Simulation summary

| Crystal | Symmetry | Case | Method | Remark | Result |
|---|---|---|---|---|---|
| bond-breaking step CH3CH(CH3)OH* → CH3C(CH3)OH* + H* on iodine-precovered molybdenum (110), 5.3 I nm⁻² | - | A = 1.12 nm² | harmonic transition-state theory on RPBE//rev-vdW-DF2 | the layer rearranges into a higher form than its reference, and a lower one may exist; may be too fast, as any rise to the separated fragments isn't counted | log10 of the reaction probability per collision from the gas (300 °C, if the layer doesn't block it) -26.1 |
| aqueous [Fe(C6H5O2)(H2O)4]⁺ | - | octahedral, quintet, ligand bound by 1 phenolic O and 1 phenolic OH, protonated at coordinated phenolic O; ligand, in any protonation state: catecholate | B3LYP-D4/C-PCM with no outer waters | - | O-H bond length of the most positive H 0.970 Å; zero-point energy 509.9 kJ/mol; coordination number of Fe 6 |
| cubic ordered Ga0.25Al0.75P | No. 215 | Pt(Al), atomically ordered alloy | r2SCAN meta-GGA | - | Bader charge of the Pt atom (defect charge +2) -0.23 e; Bader charge of the Pt atom (defect charge -2) -0.41 e |
| Ga-site vacancy close to the interface of SiO2 on the polar Al0.25Ga0.75N faces | - | site 5.8 Å inside Al0.25Ga0.75N from interface 1, where the metal face (0001) of Al0.25Ga0.75N meets SiO2, with 4 N nearest neighbours | r2SCAN meta-GGA | one site in one model; one charge is only metastable; the defect moves or rebonds away from this site; includes a wider rearrangement of the stack; not converged with the cell's size; an unsure charge correction; the same calculation in HSE06 missed its lab check | transition level above valence band of Al0.25Ga0.75N (+4/+3) -0.28 eV |